{"formula": "gas-phase dissociative ionization e⁻ + Ti(NMe2)4 → Ti(NMe2)3 + NMe2⁺ + 2 e⁻", "xc": "ωB97M-V//ωB97X-D3(BJ)", "remark": "not checked against measurements; a ground state's spin is unsure; the ion is taken intact, though it has a lower isomer", "thermodynamic threshold energy at 0 K [eV]": 12.07}
{"formula": "amorphous In-Ga-Zn-O (In:Ga:Zn = 10:1:1)", "case": "O atom (bonded to 3 In and 1 Zn; 2.77 Å from the defect) at an O vacancy holding one H (charge -1; as H on metal; the missing O was bonded to 4 In; nearest metals In at 1.7 Å, In at 1.9 Å, In at 2.2 Å, In at 3.1 Å and In at 3.7 Å)", "xc": "DFT (r2SCAN)", "remark": "such values missed their lab check; a learned potential made the glass; it may ionize in a larger cell; metals trap two of the electrons, and in HSE06 such forms are almost never as stable as charge +1", "NQCC C_Q for ¹⁷O [MHz]": -2.46, "asymmetry parameter of the nuclear quadrupole interaction": 0.65}
{"formula": "one Zn atom on a perfect, vacancy-free 1T-PtSe2 ML sheet (freestanding)", "case": "at the lowest-energy site", "xc": "r2SCAN+rVV10", "Hirshfeld moment on Zn [μB]": 0.00, "total magnetization [μB]": 0}
{"formula": "amorphous In-Ga-Zn-O (In:Ga:Zn = 2:1:2)", "case": "O atom (of those within 4 Å) whose 1s level changes most at interstitial H (charge -1)", "xc": "LAK on r2SCAN geometries", "remark": "such values missed their lab check; a learned potential made the glass; some sites aren't minima in HSE06; some sites include a lasting rearrangement of the glass; most sites probably have a lower form", "¹⁷O C_Q magnitude (mean of 16 sites) [MHz]": 3.30, "smallest absolute ¹⁷O quadrupole coupling constant C_Q among 16 sites [MHz]": 1.88, "¹⁷O NMR quadrupolar coupling magnitude abs(C_Q), highest of 16 sites [MHz]": 5.15, "standard deviation (1σ) of the magnitude of the ¹⁷O quadrupolar coupling constant C_Q over 16 sites [MHz]": 0.90, "size of the quadrupole coupling C_Q of ¹⁷O (mean over the 3 sites where it's bonded to 3 In) [MHz]": 4.58, "size of the quadrupole coupling C_Q of ¹⁷O (mean over the 3 sites where it's bonded to 1 In, 1 Ga and 1 Zn) [MHz]": 3.68}
{"formula": "W3 cluster adsorbed on clean GaN(10-10)", "case": "unreacted with the surface", "xc": "DFT-PBEsol", "remark": "the same calculation in r2SCAN+rVV10 missed its lab check", "energy of the heaped or upright form less the flat-lying form [eV]": 0.95}
{"formula": "dissociative electron ionisation of an isolated TeOBr2 molecule giving neutral TeBr2, O⁺ and 2 outgoing electrons", "xc": "ωB97M-V//ωB97X-D3(BJ)", "remark": "not checked against measurements", "thermodynamic threshold energy at 0 K [eV]": 17.18}
{"formula": "reaction Al(CH3CH(CH2)CH3)3(g) + Rh(CH2CHCH2)(CO)2(g) → RhAl(s) + 3 CH3C(CH2)CH3(g) + 1/2 CH3CHCH2(g) + 1/2 CH2CCH2(g) + 2 CO(g) + 3/2 H2(g)", "xc": "ωB97M(2) with measured sublimation enthalpies and rev-vdW-DF2's formation energy of the solid", "remark": "the same calculation in ωB97M-V missed its lab check", "enthalpy change of the reaction at 298 K [eV]": 1.01}
{"formula": "Si(100)-(2×1), with one Cl on each dimer atom", "case": "etch step (*Ge)SiCl3 + Cl(g) → *Ge• + SiCl4(g) (Cl• breaking the last Si-Ge back bond, from the Si side; once the site has reacted with 2 Cl2; Ge in place of two of the site's Si neighbours), 1.18 nm² cell", "xc": "RPBE//r2SCAN+rVV10", "remark": "r2SCAN+rVV10 missed its lab check on barriers; includes the strain of a crowded layer; semilocal DFT tends to lower or remove radicals' barriers", "activation energy from the adsorbed state [eV]": 0.40, "Ea,rev (from the adsorbed products) [eV]": 5.98}